Computed values

We ran scalar-relativistic r²SCAN on the Cl–Nb pair (neutral atoms, isolated) (b = 0 trajectory on the lowest electronic state found, as a function of relative translational energy) (remark: not checked against measurements) and found that its r$_{min}$(E = 1 eV) is 1.721 Å, its r$_{min}$(E = 3 eV) is 1.660 Å, its r$_{min}$(E = 10 eV) is 1.514 Å, its r$_{min}$(E = 30 eV) is 1.307 Å, its r$_{min}$(E = 100 eV) is 1.038 Å and its r$_{min}$(E = 300 eV) is 0.795 Å.
When the reaction N-H* + HfCp(NMe2)3 → N-Hf(C5H5)(NMe2)2* + HNMe2 (HfCp(NMe2)3 = (cyclopentadienyl)tris(dimethylamido)hafnium) at a full inhibitor layer of butyltrihydroxysilane (bound by Si(nBu)(OH)3 + NH2* → SiC4H11O3* + NH3; 3.4 per nm²), less one molecule per cell, on amorphous Si$_3$N$_4$ surface with 4.3 NH$_2$ nm⁻² and 4.3 NH nm⁻² (1.16 nm² supercell) is calculated with ωB97M-V//r²SCAN+rVV10 (remark: not checked against measurements; its edge-sharing tetrahedra may be unusually reactive; one patch of a glass that a learned potential made; the reference layer relaxed to a lower form; the slab has a lower form), the ΔE, separated reactants → adsorbed products is 0.74 eV and the reaction energy to the fully separated products, referenced to the separated reactants is 0.54 eV.
When Mo divacancy in Mo (space group Im-3m) is calculated with PBEsol (remark: the same calculation in r2SCAN missed its lab check on diffusion in compounds, but not in pure metals), the migration energy ΔE$_m$ is 1.22 eV and the activation energy of diffusion, formation plus migration is 7.19 eV.
When an O atom (bonded to 2 Ga and 1 Zn; 2.72 Å from the defect) at interstitial H (charge +1; as a hydroxyl; nearest metals Ga at 2.3 Å, Zn at 2.4 Å, Zn at 2.7 Å, Zn at 2.7 Å and Ga at 3.2 Å) in a-InGaZnO (In:Ga:Zn = 1:3:2) is calculated with r2SCAN (remark: such values missed their lab check; a learned potential made the glass), the oxygen-17 quadrupolar coupling C_Q is 3.51 MHz and the asymmetry parameter η of the electric field gradient tensor is 0.40.
We ran r2SCAN on Nb (space group Im-3m) (in shear on (110) along [1-11], other stresses relaxed) (remark: the structure may change to another form before the highest stress) and found that its relative change in shear-plane spacing at 17.5% shear strain is 1.0 %, its relative change in shear-plane spacing at 21% shear strain is 1.5 %, its relative change in shear-plane spacing at 22.8% shear strain is 1.8 % and its relative change in shear-plane spacing at 24.5% shear strain is 2.0 %.
We ran one-shot HSE06 on r²SCAN+rVV10 orbitals and geometries on a substrate-free HfO$_2$ film 5 cation layers thick, cut parallel to the (111) plane of the monoclinic P21/c crystal (pristine surfaces, ε$_{biaxial}$ = +3%) (remark: not checked against measurements; the k-mesh can miss a band edge) and found that its ionisation energy (mean of both faces) is 7.82 eV, its electron affinity referenced to the mean vacuum level of the two surfaces is 2.07 eV and its theoretical E$_g$ (counting any surface states) is 5.75 eV.
We ran PBEsol on HSE06 geometries on Ge on N's site in wurtzite AlN (space group P63mc) (charge 0, spin 1/2, about C1 symmetry, nucleus: N with 4 Al at 1.88 to 1.91 Å, 3.14 Å from the atom with the most spin, mean of 2 alike) and found that its isotropic ¹⁴N hfcc is 10.7 MHz, its ¹⁴N anisotropic hyperfine constant b (A∥ = a + 2b) is 3.78 MHz, its ¹⁴N nuclear quadrupole coupling constant is 0.28 MHz and its integrated spin magnetization in the atom's Voronoi volume is 0.075 electrons.
We ran PBEsol on hafnium-alloyed rutile TiO$_2$ containing 1 Hf in place of Ti per 16 formula units (stress-free, space group Fmm2, the ideal rutile cell's axes a ≤ b, single domain at 0 K and fixed strain) (remark: the same calculation in r2SCAN+rVV10 missed its lab check; a very soft mode makes the permittivity uncertain along one axis; functionals disagree over twofold along one direction; functionals disagree on whether it's polar; the cell is polar, so this may be a frozen ferroelectric's response; undoped rutile TiO2 comes out much too soft) and found that its minimum eigenvalue of the total (electronic + ionic) dielectric tensor is 530, its intermediate principal static dielectric constant is 570 and its largest principal static dielectric constant is 930.
When a chlorine substitutional on oxygen in tetragonal O$_2$Zr is calculated with r2SCAN, the Bader charge of the Cl atom in charge state +1 is -0.69 e and the Bader charge of the Cl atom in charge state -1 is -0.70 e.
When a chlorine substitutional on silicon in Ru$_2$Si (space group Pnma, no. 62) is calculated with r2SCAN, the Ω$_{rel}$ (supercell size: 192 sites) is 2.0 Å³, the separation between the defect atom and its nearest Ru neighbour is 2.37 Å, the off-center displacement of the Cl defect atom is 0.14 Å and the QTAIM charge of the Cl defect atom is -0.53 e.
We ran HSE06-D3(BJ)//r²SCAN+rVV10 on the ligand transfer F* + CCl4 → Cl* + CFCl3, which hands Cl to a top Zn atom (originally bonded to 4 F and 1 O) on fluorinated wurtzite ZnO(10$\bar{1}$0) with 11.9 F/nm² (1.34 nm² surface cell) (remark: not checked against measurements; the product has a lower form; the surface is metastable, as it has a lower form) and found that its energy of the separated products relative to the separated reactants is 0.09 eV and its product desorption energy is 0.58 eV.
We ran rev-vdW-DF2 on adsorbed cyclo-CH(O)CHCHCHCHCHCHCH on the (111) surface of copper and found that its shortest interfacial O–Cu bond, adsorbate O to surface Cu is 2.02 Å, its shortest interfacial C–Cu bond, adsorbate C to surface Cu is 2.16 Å, its length of the O–C bond in the adsorbed state is 1.43 Å and its longest C–C bond in the adsorbed species is 1.53 Å.
When the band of the antisymmetric Si-H stretch of SiH3 bonded to Si (one mode per cell) at the reacting site after the step Si2H6(g) → Si2H5* + H* (at the two atoms of one dimer (bare Si and bare C)) on clean Si(001)-(2×1) surface (cell area 2.4 nm²) is calculated with rev-vdW-DF2 (remark: not checked against measurements; the product may have lower forms), the infrared intensity per cell for polarization perpendicular to the surface is 41 km/mol.
We ran HSE06+rVV10 on r²SCAN+rVV10 geometries on single Li adatom on a free-standing pristine 1T-SnS$_2$ monolayer (remark: the same calculation in r2SCAN+rVV10 missed its lab check) and found that its binding strength at the deepest site, measured from the isolated atom (positive if bound) is 2.64 eV and its energy of the transition state for crossing the sheet, with the free atom as zero is 0.28 eV.
When the reaction SiH4(g) → SiH3* + H* (dissociative adsorption; SiH3 goes to the In adatom and H to the In rest atom) at an adatom and the nearest rest atom (bare In and bare In) on bare InN(0001)-2×2 surface with In adatoms (1.30 nm² surface cell) is calculated with r²SCAN+rVV10 (remark: not checked against measurements; other bonds change too), the ΔE$_{rxn}$ from the separated reactants to the product is -0.72 eV.
When the gas-phase reaction SiMe3(NC4H8) + NH3 → SiMe3(NH2) + pyrrolidine (NC4H8: pyrrolidino) is calculated with ωB97M-V//PBE0-D3(BJ) (remark: not checked against measurements; the barrier from the reactants' complex may be much higher), the single-step enthalpy of the transition state relative to separated reactants at 298 K is 131.2 kJ mol⁻¹, the G$_{TS}$ − ΣG(separated reactants) at 298 K and 1 bar, one step is 181 kJ mol⁻¹, the G$_{TS}$ − ΣG(separated reactants) at 500 K and 1 bar, one step is 214 kJ mol⁻¹ and the G$_{TS}$ − ΣG(separated reactants) at 700 K and 1 bar, one step is 246 kJ mol⁻¹.
We ran r²SCAN ΔSCF on r²SCAN+rVV10 geometries on a Si atom (in SiH2; bonded to 2 H, and to O of the surface) of the adsorbed product of the step O-SiH2(NEt2)* + H → O-SiH2* + HNEt2 (earlier: SiH2(NEt2)2 binds at O-H and loses NEt2 as HNEt2) on α-cristobalite SiO2(101) with 4.9 single silanols per nm² (coverage 0.61 per nm²) (remark: not checked against measurements; the product may have lower forms) and found that its core-level Si 2p3/2 binding-energy shift (relative to Si bonded to 2 H and 2 N in gaseous SiH2(NEt2)2) is 1.50 eV, its initial-state part of the Si 2p3/2 shift (relative to Si bonded to 2 H and 2 N in gaseous SiH2(NEt2)2) is 1.73 eV and its final-state (screening) part of the Si 2p3/2 shift (relative to Si bonded to 2 H and 2 N in gaseous SiH2(NEt2)2) is -0.23 eV.
When the gas-phase dissociative ionization e⁻ + ZnH(OSiMe3) → Zn(OSiMe3)⁺ (rearranged) + H + 2 e⁻ is calculated with ωB97M-V//ωB97X-D3(BJ) (remark: not checked against measurements), the thermodynamic energy threshold E$_{thr}$ at 0 K is 9.54 eV.
We ran RPBE//r²SCAN+rVV10 on the reaction RuCpEt(CO)2 → Ru(C5H5)Et(CO)* + CO* (RuCpEt(CO)2 = dicarbonyl(cyclopentadienyl)(ethyl)ruthenium) on clean Pt(111) (1.07 nm² supercell) (remark: r2SCAN+rVV10 missed its lab check on barriers; its electronic state is in doubt) and found that its activation barrier relative to the adsorbed state is 0.33 eV and its E$_{TS}$ − E(separated reactants) is 0.51 eV.
We ran r²SCAN on an unrelaxed geometry taken from a crystal on gaseous W(C3H5N)(MeCN)Cl4 (C3H5N has SMILES C=CC[N-2]) (from the crystal with space group P21, 2 formula units per primitive cell, an ordered model of a disordered crystal) and found that its energy of the S = 1 state relative to the S = 0 state is 227 kJ/mol.
We ran r2SCAN on an O atom (bonded to 2 In and 2 Zn; 2.89 Å from the defect) at interstitial H (charge +1; as a hydroxyl; nearest metals Ga at 2.5 Å, Ga at 2.6 Å, Ga at 2.7 Å, In at 2.8 Å and Zn at 2.8 Å) in amorphous InGaZnO$_4$ generated with a cooling rate of 270 K/ps (remark: such values missed their lab check; a learned potential made the glass; the sign means little, as η is near 1) and found that its oxygen-17 quadrupolar coupling C_Q is -2.82 MHz and its asymmetry parameter η of the electric field gradient tensor is 0.91.
We ran PBE0-D3(BJ)//ωB97X-D3(BJ) on the gas-phase dissociative electron attachment e⁻ + HfCp2H → HfCpH⁻ + Cp (remark: not checked against measurements) and found that its thermodynamic energy threshold E$_{thr}$ at 0 K is 4.50 eV.
We ran transition-state theory on rev-vdW-DF2//r²SCAN+rVV10 on the reaction Ru(EtCp)2 → C14H17Ru* + H* (by C-H scission; Ru(EtCp)2 = bis(ethylcyclopentadienyl)ruthenium) at a full inhibitor layer of aniline (bound by aniline → C6H6N* + ½ H2; 3.4 per nm²), less one molecule per cell, on bare WC(0001), ending in W (lateral cell area 0.88 nm², under 10 Pa of gas) (remark: not checked against measurements; crowded by its periodic images; with estimated vibrations) and found that its activation energy of the reaction from the adsorbed state, from the local Arrhenius slope at 250 °C is 0.31 eV and its base-10 logarithm of the unimolecular rate constant from the adsorbed state in s⁻¹ at 250 °C is 10.4.
When a boron substitutional on nitrogen in Al$_3$N$_4$Y (space group Cm, no. 8) (ordered alloy, Wyckoff position 2a, neighbors: 2 Al + 2 Y, mean distance 1.99 Å, optimal growth conditions for incorporation on this site, element-referenced chemical potentials B: -0.57 eV, N: -2.89 eV) is calculated with r²SCAN with HSE06 band edges (remark: the host itself is unstable; the chemical potentials are unsure; not checked against measurements), the formation energy in the +3 charge state with the Fermi level at the valence band maximum is -3.11 eV, the formation energy in the +2 charge state with the Fermi level at the valence band maximum is -2.67 eV, the formation energy in the +1 charge state with the Fermi level at the valence band maximum is -0.32 eV, the formation energy in the 0 charge state with the Fermi level at the valence band maximum is 2.31 eV, the formation energy in the -1 charge state with the Fermi level at the valence band maximum is 5.84 eV and the formation energy in the -2 charge state with the Fermi level at the valence band maximum is 9.97 eV.